Computed values

Formula  Space group  System  Method  Shortest B–B distance [angstrom]  Shortest B–Ti distance [angstrom]  Shortest B–Si distance [angstrom]  Shortest Ti–Ti distance [angstrom]  Shortest Ti–Si distance [angstrom]  Shortest Si–Si distance [angstrom]
TiSi$_{2}$  Fddd  random distribution of B on the Si sublattice, Si-site fraction 4%, overall site fraction 2.9/100  GGA-PBEsol  2.85  2.36  2.02  2.97  2.43  2.41